First-principles data

ruthenium monosilicide (Pm-3m), V_Si–Cl complex, Cl coordinated by 8 Ru and 6 Si by r²SCAN -> vibrational energy ħω of Cl in the fixed host (lowest of three modes) 26 meV, vibrational energy ħω of Cl in the fixed host (middle of three modes) 26 meV, vibrational energy ħω of Cl in the fixed host (highest of three modes) 26 meV